## Zr3PtS6Se2 (P3m1)
vdW-DF-C09 results
remark: doubtful: it includes the strain energy of another functional's geometry
E_f: -1.43 eV per atom

## In3PtPd2Zr3 (P-62m, #189)
PBEsol results
E_f: -0.69 eV per atom

## ReTe2 (P-6m2)
mBEEF results
remark: doubtful: it includes the strain energy of another functional's geometry
E_f: 0.19 eV per atom

## Fe3CrTa4 (I4/mmm, #139), I4/mmm-ordered, unlike-pair fraction 42%
MS1 results
remark: doubtful: it includes the strain energy of another functional's geometry
E_f: -0.18 eV per atom

## PoAsBr (P3m1, #156)
HSE06+D3(BJ) results
E_f: -0.30 eV per atom

## TiCoCl6 (R-3, #148)
PBEsol results
E_f: -1.16 eV per atom

## Co3MoSi4 (R3, #146)
PET-OMat-S (machine-learned potential) results
E_f: -0.43 eV per atom

## Y2BiTe (Fd-3m)
PBEsol results
E_f: -1.19 eV per atom

## Pd6MnTi (P4/mmm, #123)
r²SCAN results
E_f: -0.54 eV per atom

## Mo2Cr4NbTa (P-4m2, #115)
PET-OMat-S (machine-learned potential) results
E_f: 0.08 eV per atom

## SnSeTe, two-dimensional (2D) nanosheet
LDA results
E_f: -0.16 eV per atom

## MnBeSe2 (I-42d, #122)
HSE06 results
remark: doubtful: it includes the strain energy of another functional's geometry
E_f: -0.97 eV per atom